Task: estimate the GGA-PBEsol result for Ta₂O₅ (ditantalum pentoxide) (Cm) (uniaxial [001] strain of +4.5%).
Answer: hole eff. mass (directional harmonic avg.) 2.460 mₑ

Q: What does LDA give for Ba₂ZrTiO₆ (P4/mmm) (remark: doubtful)?
A: The hole eff. mass (directional harmonic avg.) is 1.200 mₑ.

Task: estimate the GGA-PBE result for Ba₃ZrTi₂O₉ (Amm2) (uniaxial [100] strain of -3%) (remark: doubtful).
Answer: hole eff. mass (directional harmonic avg.) 1.605 mₑ

Task: estimate the RPBE+D4 result for luzonite Ga3AlAs4 (P-43m) (+1.2% biaxial strain in the (001) plane).
Answer: hole eff. mass (directional harmonic avg.) 0.136 mₑ, E(ε) − E(0) 2.129 meV atom⁻¹ and average in-plane stress (tensile positive) 1.261 GPa

Q: What does GGA-PBEsol give for Sr₂HfTiO₆ (I4/m) (remark: doubtful)?
A: The hole eff. mass (directional harmonic avg.) is 1.910 mₑ.

Q: What does rVV10 give for WMoO6 (Pm) (-3% biaxial strain in the (001) plane) (remark: doubtful)?
A: The hole eff. mass (directional harmonic avg.) is 1.666 mₑ and the E(ε) − E(0) is 22.15 meV atom⁻¹.

Q: What does GGA-PBE give for Mg₂HfGeO₆ (R3) (+2.25% isotropic strain within the (0001) plane)?
A: The hole eff. mass (directional harmonic avg.) is 1.079 mₑ and the average in-plane stress (tensile positive) is 7.994 GPa.

Q: What does GGA-PBEsol give for scheelite-type yttrium orthoarsenate?
A: The hole eff. mass (directional harmonic avg.) is 1.743 mₑ, the GH is 73.12 GPa, the Hill Young's modulus EH is 189.8 GPa, the single-crystal elastic constant C11 is 271.2 GPa and the single-crystal elastic constant C12 is 129.5 GPa.

Task: estimate the GGA-PBEsol result for o-hafnium(IV) oxide (Pca2₁) (+2.4% equibiaxial strain in (001), other strain components zero).
Answer: hole eff. mass (directional harmonic avg.) 1.880 mₑ and average in-plane stress (tensile positive) 11.33 GPa

Task: estimate the PBE+D3(BJ) result for demicheleite-(Cl) (bismuth thiochloride) (Pnma).
Answer: hole eff. mass (directional harmonic avg.) 0.701 mₑ

Q: What does PBE+D3 give for Sb₄O₃S₃ (C2)?
A: The hole eff. mass (directional harmonic avg.) is 0.906 mₑ.

Q: What does LAK give for La₂YAl₃O₉ (P4/mmm) (+0.75% isotropic strain within the (001) plane) (remark: doubtful)?
A: The hole eff. mass (directional harmonic avg.) is 0.958 mₑ.

Task: estimate the r²SCAN result for Ga₂AlBN₄ (P3m1).
Answer: hole eff. mass (directional harmonic avg.) 0.623 mₑ

Task: estimate the GGA-PBE result for Sc3InN4 (P21/m) (-0.75% uniaxial strain along [100]).
Answer: hole eff. mass (directional harmonic avg.) 0.565 mₑ, E(ε) − E(0) 0.683 meV atom⁻¹ and uniaxial normal stress (compression negative) -2.398 GPa

Q: What does r²SCAN give for Bi₅GaSe₄Te₅ (P3m1) (remark: doubtful: the gap is so narrow that the bands may be inverted)?
A: The hole eff. mass (directional harmonic avg.) is 0.605 mₑ.

Task: estimate the GGA-PBEsol result for InGaAl₄N₆ (P3m1) (-0.75% isotropic strain within the (0001) plane).
Answer: hole eff. mass (directional harmonic avg.) 0.759 mₑ, E(ε) − E(0) 1.685 meV atom⁻¹ and average in-plane stress (tensile positive) -3.051 GPa

Task: estimate the GGA-PBE result for a two-dimensional crystal of InTe (indium(II) telluride).
Answer: hole eff. mass (directional harmonic avg.) 2.634 mₑ

Task: estimate the r²SCAN result for YScSi₂O₇ (C2) (+1.5% isotropic strain within the (001) plane) (remark: doubtful).
Answer: hole eff. mass (directional harmonic avg.) 2.232 mₑ

Task: estimate the GGA-PBE result for NaLuTi₂O₆ (Amm2).
Answer: hole eff. mass (directional harmonic avg.) 1.580 mₑ

Q: What does RPBE give for Mg2C2O3Se3 (C2) (remark: doubtful)?
A: The hole eff. mass (directional harmonic avg.) is 1.449 mₑ.

Task: estimate the PW91 result for LiAgCl₂ (Pmn2₁).
Answer: hole eff. mass (directional harmonic avg.) 1.931 mₑ

Task: estimate the r²SCAN+D3(BJ) result for Mo₄S₃Se₄Te (Cm) (uniaxial [010] strain of -1.6%).
Answer: hole eff. mass (directional harmonic avg.) 1.068 mₑ, E(ε) − E(0) 3.168 meV atom⁻¹ and uniaxial normal stress (compression negative) -3.093 GPa

Q: What does LDA give for a two-dimensional crystal of GeSe (germanium(II) selenide) (+1.6% uniaxial strain along the shortest lattice vector)?
A: The hole eff. mass (directional harmonic avg.) is 0.123 mₑ.

Task: estimate the GGA-PBEsol result for Zn2Sn2P3As (C2).
Answer: hole eff. mass (directional harmonic avg.) 0.137 mₑ

Task: estimate the optB88-vdW result for 2H-WSSe (P63mc) (-1% biaxial strain in the (0001) plane).
Answer: hole eff. mass (directional harmonic avg.) 0.857 mₑ, E(ε) − E(0) 3.243 meV atom⁻¹ and average in-plane stress (tensile positive) -2.590 GPa

Q: What does PW91 give for MgZn₃Cd₂O₆ (Cm) (+2% equibiaxial strain in (100), other strain components zero)?
A: The hole eff. mass (directional harmonic avg.) is 0.418 mₑ, the E(ε) − E(0) is 7.787 meV atom⁻¹ and the average in-plane stress (tensile positive) is 4.509 GPa.

Q: What does GFN1-xTB (tight binding) give for GeSi3 (R3m) (-1.2% uniaxial strain along [0001])?
A: The hole eff. mass (directional harmonic avg.) is 0.333 mₑ.

Task: estimate the revPBE+D3(BJ) result for InGaN₂ (P3m1) (-1.5% isotropic strain within the (112̄0) plane).
Answer: hole eff. mass (directional harmonic avg.) 0.144 mₑ

Task: estimate the GGA-PBEsol result for Zn₂TiSnO₆ (R3) (uniaxial [0001] strain of +1%) (remark: doubtful).
Answer: hole eff. mass (directional harmonic avg.) 2.631 mₑ

Q: What does GGA-PBEsol give for Li4Ti2SiGeO10 (P-4m2)?
A: The hole eff. mass (directional harmonic avg.) is 1.512 mₑ.

Task: estimate the GGA-PBE result for Na₂CdSnO₄ (P6̄m2).
Answer: hole eff. mass (directional harmonic avg.) 3.777 mₑ

Task: estimate the GGA-PBEsol result for GaAlB₂N₄ (Amm2) (uniaxial [100] strain of -1%).
Answer: hole eff. mass (directional harmonic avg.) 0.628 mₑ, E(ε) − E(0) 1.386 meV atom⁻¹ and uniaxial normal stress (compression negative) -5.132 GPa